Compound, Space group, System, Theory, Remark, V/N [Å3/atom]
Hg4ZnS5, "I-4m2, tetragonal", under uniaxial strain of -0.5% in the [100] direction, Stillinger-Weber (force field), -, 23.9
W4Nb3, "R3m, rhombohedral", -, PBEsol, -, 16.3
IO2F, "Cc, monoclinic", -, r2SCAN+D3(BJ), doubtful: it relaxed to a cell whose proportions differ from the given one's by over 8%, 15.6
Ba10CaLa, "I4/mmm, tetragonal", under biaxial strain of +1% in the (100) plane, MACE-MPA-0 (machine-learned potential), -, 58.3